Compound & Space group & measured & Theory & Remark & Heat of formation [eV/atom] \\
\hline
Zr3S2Te4 & R3 & - & DFT-LDA & doubtful: it includes the strain energy of another functional's geometry & -1.1 \\
Zr2TiN2 & C2/m & - & PET-MAD-S 1.6 (machine-learned potential) & - & -1.7 \\
orthorhombic Ba₂Sb₂O₇ & #63 & - & DFT (PBEsol) & - & -2.1 \\
B31 nickel monosilicide & - & formation enthalpy = -85.3 kJ/mol (298 K) & r²SCAN+rVV10 & doubtful: it includes the strain energy of another functional's geometry & -0.5 \\
hexagonal Ti₄C₃As & #194 & - & HSE06 hybrid DFT & doubtful: it includes the strain energy of another functional's geometry & -1.0 \\
tetragonal VCu₂S₄ & #111 & - & HSE06+D3(BJ) & doubtful: it includes the strain energy of another functional's geometry & -0.5 \\
cubic Al₂CuNi & #225 & - & OFR2 & doubtful: it includes the strain energy of another functional's geometry & -0.4 \\
orthorhombic copper(III) oxide & #43 & - & SevenNet-l3i5 (machine-learned potential) & - & -0.4 \\